DFT results

formula; functional; activation energy from the adsorbed reactant [eV]
the reaction cyclo[C(CH2)CCCCHCH]* → cyclo[C(CH)CCCCHCH]* + H* on Ru(10-15); RPBE//rev-vdW-DF2; 0.83